First-principles data

## Ag2SnS2Te (Cmc21), +1.5% strain applied along the [100] axis
HSE06 results
computed Eg (direct): 1.201 eV
elastic strain energy: 0.754 meV/atom
uniaxial stress (+ tensile, − compressive): 0.620 GPa